Calculated properties

r2SCAN+rVV10 with HSE06 band edges run on Sc2Se3(001) on top of SrTiO3(110) finished: valence band step from the substrate to the film = 1.73 eV, conduction band step from the substrate to the film = -0.35 eV